DFT results

| Compound | System | Functional | Remark | Relative site energy versus the average O site (q = +1) [eV] |
|---|---|---|---|---|
| H_i defect in amorphous In-Hf-Zn oxide, cation ratio In:Hf:Zn = 3:1:2 | averaged over O sites with 3 In + 1 Hf neighbours | r2SCAN | a learned potential made the glass; not checked against measurements | 0.21 |